Computed values

According to rev-vdW-DF2, atomic I adsorbed on Al-terminated θ-CuAl2(001) precovered with 15.7 Al per nm² (1.46 nm² cell) has a shortest I–Al bond length between adsorbate and surface of 2.57 Å.
According to r2SCAN on HSE06 geometries, N at the O position paired with Ta at the Hf position in monoclinic HfO2 (P21/c) (charge -1, spin 1/2, on the O site with 4 Hf at a mean 2.20 Å, about C1 symmetry, nucleus: Hf with 6 O at 2.06 to 2.26 Å and 1 N at 2.11 Å, 3.48 Å from the atom with the most spin) has a net spin within the atom's Voronoi cell of 0.013 electrons.
At the r2SCAN+rVV10 level, an isolated Zr adatom at the A-type step (square microfacet) of Rh(111) (remark: this method missed its lab check on barriers; the slab's magnetism may be an artefact) shows a hop barrier on the terrace at the top of the step of 0.281 eV, a hopping activation energy along the base of the step of 0.370 eV, a barrier for adatom descent by rolling over the step edge, from the upper-edge site of 0.811 eV, an additional step-edge barrier for hopping down, taken as descent saddle energy minus terrace saddle energy of 0.909 eV, an E_ex for descent of the step (from the upper edge) of 0.352 eV and a step-edge (Ehrlich–Schwoebel) barrier for interlayer exchange, descent saddle minus terrace saddle of 0.450 eV.
At the DFT-HSE06 level, a Si vacancy near the interface in a HfO2/SiO2/Si0.75Ge0.25(001) stack, Si0.75Ge0.25 strained to Si (depth 7.3 Å into Si0.75Ge0.25 from interface 4 (bottom Si0.75Ge0.25(001)/SiO2 interface), bonded to 1 Ge and 3 Si) (remark: one site in one model) shows a total spin moment in charge state 0 of 2 Bohr magnetons, a shortest Si-Ge internuclear distance across the vacancy with the defect in charge state 0 of 2.92 Å and a Hirshfeld spin moment of the Ge atom carrying the most spin, charge state 0 of 0.43 Bohr magnetons.